Computed values

zinc metastannate (ZnSnO$_3$) [No. 12] | DFT (PBEsol) | minimum distance between any two atoms 1.883 Å
ordered Hg$_{0.25}$Zn$_{0.75}$S [No. 8] | DFT (PBE) | minimum distance between any two atoms 2.340 Å
CdMg$_5$ [No. 12] | DFT (PBE) | minimum distance between any two atoms 3.112 Å
magnesium metagermanate (MgGeO$_3$) [No. 12], (0 0 1) facet, d$_{slab}$ = 17.8 Å | DFT (PBE) (remark: doubtful) | minimum distance between any two atoms 1.789 Å
Al$_2$CuPt [No. 4] | DFT (PBEsol) | minimum distance between any two atoms 2.519 Å
NbTi$_5$ [No. 8] | DFT (PBE) | minimum distance between any two atoms 2.729 Å
In$_2$AuSb$_2$ [No. 13] | DFT (PBEsol) | minimum distance between any two atoms 2.844 Å
In$_5$P$_2$AsSb$_2$ [No. 8] | r2SCAN meta-GGA | minimum distance between any two atoms 2.566 Å
HFeSe2 [Pnnm], (010) surface, 5.9 Å film | DFT (PBE) | minimum distance between any two atoms 1.525 Å
GaInSeTe [No. 5] | DFT (PBE) | minimum distance between any two atoms 2.483 Å
BiAlO3 [C2/m] | DFT (PBE) | minimum distance between any two atoms 1.870 Å
ordered Ga$_{0.4}$Al$_{0.6}$ [No. 12] | DFT (PBE) | minimum distance between any two atoms 2.850 Å
AlSc$_2$N$_3$ [No. 15] | DFT (PBEsol) | minimum distance between any two atoms 2.084 Å
AlInCu$_2$O$_4$ [No. 12] | DFT (PBE) | minimum distance between any two atoms 1.864 Å
Sb2AsS2 [C2/m] | DFT (PBEsol) | minimum distance between any two atoms 2.448 Å
cubic lithium sulfide, (1 1 0) facet, d$_{slab}$ = 10.1 Å | r2SCAN meta-GGA (remark: doubtful) | minimum distance between any two atoms 2.374 Å
ordered GaAs$_{0.5}$P$_{0.5}$ [No. 8] | DFT (PBEsol) | minimum distance between any two atoms 2.344 Å
GaK$_3$P$_2$ [No. 15] | DFT (PBE) | minimum distance between any two atoms 2.174 Å
W$_6$C$_5$ [No. 12] | r2SCAN meta-GGA | minimum distance between any two atoms 2.128 Å
ordered PdGe$_{0.5}$Si$_{0.5}$ [No. 11] | DFT (PBEsol) | minimum distance between any two atoms 2.424 Å
indium monotelluride (InTe) [No. 12] | DFT (PBEsol) | minimum distance between any two atoms 2.836 Å
Bi$_2$In$_2$Ni$_3$ [No. 12] | DFT (PBE) | minimum distance between any two atoms 2.626 Å
Fe$_5$Mn [No. 12] | DFT (PBEsol) | minimum distance between any two atoms 2.404 Å
ordered Zr$_{0.5}$Ti$_{0.5}$Si [No. 11] | DFT (PBEsol) | minimum distance between any two atoms 2.411 Å